{"formula": "Ti2SrBaO6", "sg": "I4mm", "xc": "DFT (PBEsol)", "volume [Å³ per atom]": 12.2}